Simulation summary

a shorted capacitor of polar (Pca21) Hf0.5Zr0.5O2 (001) between W(110) electrodes, 8 cation planes thick, ordered alloy, at +2% biaxial strain, bcc W strained to fit the film, abrupt single-domain model, polarization counted from cubic fluorite; TASK on r2SCAN+rVV10 geometries (remark: the same calculation in HSE06 missed its lab check); electron barrier (interface that the polarization points away from): 1.84 eV; electron barrier (interface that the polarization points toward): 2.24 eV; hole barrier (interface that the polarization points away from): 3.44 eV; hole barrier (interface that the polarization points toward): 3.05 eV